Computed values

r2SCAN molecular dynamics gives the recoil ejection of OH from the surface of Si3N4(0001) (β phase, OH coverage: 6.0 nm⁻², NH coverage: 6.0 nm⁻²) (kick along the outward normal to the group OH as a whole, which has 1 O-Si bond to the surface and whose O is outermost, 1.50 nm² cell at 0 K) (remark: not checked against measurements) an estimated outward translational kinetic energy of emitted OH far from the surface, given a recoil of 7.048 eV of 0.23 eV and an estimated outward translational kinetic energy of emitted OH far from the surface, given a recoil of 8.592 eV of 2.02 eV.
r2SCAN molecular dynamics predicts that the recoil ejection of OH from the surface of hydroxylated monoclinic ZrO2(-111), with 4.5 bridging OH per nm² (whole OH group kicked along the outward surface normal, 2 O–Zr bonds to the surface, group's O atom 0.39 Å below the topmost atom, 1.33 nm² cell, 0 K) (remark: not checked against measurements) has an estimated outward translational kinetic energy of emitted OH far from the surface, given a recoil of 7.004 eV of 0.54 eV and an estimated outward translational kinetic energy of emitted OH far from the surface, given a recoil of 8.175 eV of 1.66 eV.
r2SCAN molecular dynamics predicts that the recoil ejection of OH from the surface of Si0.5Ge0.5(100), with OH on each dimer's Si and H on its Ge, on alternate sides of the row (OH recoiling as a unit along the outward normal, bound to the surface by 1 O–Si bond, its O initially 0.57 Å below the uppermost atom, 1.22 nm² supercell at 0 K) (remark: not checked against measurements) has an estimated outward translational kinetic energy of emitted OH far from the surface, given a recoil of 5.792 eV of 0.20 eV and an estimated outward translational kinetic energy of emitted OH far from the surface, given a recoil of 6.905 eV of 1.53 eV.